Computed values

Sc2InGaS6 in R3, #146 was studied in vdW-DF-cx, where its me* equals 1.13 m_e.